DFT results

Formula & Symmetry & Case & Method & Average DOS within approximately ±0.2 eV of the Fermi level [states/eV per atom] \\
\hline
Ag$_2$Cu$_3$ & I4/mmm & - & r2SCAN & 0.284 \\
Zr$_6$GeSb$_2$ & P$\bar{6}$2m & - & BEEF-vdW & 0.446 \\
Sc$_3$AuAl$_2$(110) surface & P4/mmm & 4.8 Å film & HSE06 & 0.792 \\
HfZr$_4$C$_5$ & I4/mmm & - & r2SCAN & 0.120 \\
Hf$_2$TiNbN$_4$(100) surface & I$\bar{4}$m2 & 4.4 Å film & HSE06 & 0.339 \\
Ti2C & Pnma & (100) surface, 5.0 Å film & BEEF-vdW & 0.887 \\
WCu4Al3 & P4/mmm & (110) surface, 5.8 Å film & HSE06 & 0.263 \\
Pt7Pd2 & P-31m & (0001) surface, 20.3 Å film & r2SCAN+rVV10 & 1.848 \\